Calculated properties

Within GW (G₀W₀@HSE06), GaAl4P2As3 (R3m) is found to have a calculated smallest direct gap of 2.847 eV.

KLi₂BiS₄ (I-42m) was studied in HSE06, where its calculated smallest direct gap equals 2.220 eV, its shear modulus (Hill average) equals 12.91 GPa, its Young's modulus (Hill average) equals 32.95 GPa, its elastic constant C11 equals 50.05 GPa, its elastic constant C12 equals 23.11 GPa and its elastic constant C13 equals 17.32 GPa.

Rb₄Na₂PAs (P-6m2) was studied in HSE06, where its calculated smallest direct gap equals 0.708 eV.

Ca₄PCl₅ (C2/m) was studied in LDA, where its calculated smallest direct gap equals 1.812 eV.

rhombohedral GeTe (uniaxial [1-100] strain of +1%) was studied in MN12-SX, where its calculated smallest direct gap equals 1.693 eV.

Within PBEsol, BeCd₂O₃ (Imm2) (with the lattice vectors of BeZn₂O₃) is found to have a calculated smallest direct gap of 0.634 eV.

Within HSE06, YScIn₂N₄ (P4/mmm) (+2.4% equibiaxial strain in (001)) is found to have a calculated smallest direct gap of 0.925 eV, an energy relative to the unstrained cell of 14.53 meV/atom and a mean in-plane stress, positive in tension of 7.121 GPa.

Within TPSSh, Ca2SnSe2S (Imm2) (+2.25% biaxial strain in the (001) plane) is found to have a calculated smallest direct gap of 1.926 eV.

Cs₃K₂AgSb₂ (R-3m) was studied in HSE06, where its calculated smallest direct gap equals 1.943 eV.

Mg4SeTe3 (I-42m) (-1.6% biaxial strain in the (001) plane) was studied in DD-RSH-CAM+SOC, where its calculated smallest direct gap equals 3.425 eV.

MgCd3S2Te2 (P3m1) was studied in HSE12s, where its calculated smallest direct gap equals 1.030 eV and its hole mass (harmonic mean over directions) equals 0.360 m_e.

Within BEEF-vdW, CsSrAs (P4/nmm) is found to have a calculated smallest direct gap of 1.106 eV.

Within B3LYP, MgCd₂Hg₂Te₅ (R3m) (+1% equibiaxial strain in (0001)) (remark: doubtful: the k-mesh, or the interpolation on it, may be too coarse) is found to have a calculated smallest direct gap of 0.939 eV.

Within RS-DDH+SOC, Ag₂ScF₅ (Immm) (at 6 GPa) is found to have a calculated smallest direct gap of 5.168 eV.

Within LAK, Pb₃SnS₄ (C2/m) is found to have a calculated smallest direct gap of 0.889 eV.

Experiment gives unstrained Cu2CdGeSe4 (α, stannite type, I-42m) a band gap of 1.2 eV. stannite Cu₂CdGeSe₄ (uniaxial [100] strain of +0.8%) was studied in HSE06, where its calculated smallest direct gap equals 0.856 eV.